Simulation summary

With PET-OMAD-S (machine-learned potential), we obtain for a neutral lanthanum vacancy defect (next to 12 Cu, 1 La and 3 Zn) in La3Cu8Zn [P3m1] (36-atom host supercell, chemical potentials taken from the elemental phases) an E_form of 1.77 eV.
With TM, we obtain for a neutral rhodium antisite on the palladium site in Y4Rh3Pd [P4/mmm] (32-atom host supercell, chemical potentials taken from the elemental phases) (remark: doubtful: it includes the strain energy of another functional's geometry) an E_form of 0.07 eV.
With MS-B86bl, we obtain for a neutral Sb vacancy in Au2InSn2Sb [R3m] (24-atom cell, from the pure elements) (remark: doubtful: it includes the strain energy of another functional's geometry) an E_form of 0.43 eV.
With PET-MAD-S 1.6 (machine-learned potential), we obtain for a neutral palladium vacancy defect (next to 2 Ca, 2 Nb and 8 Pd) in CaNbPd6 [P4/mmm] (32-atom host supercell, chemical potentials taken from the elemental phases) an E_form of 2.01 eV.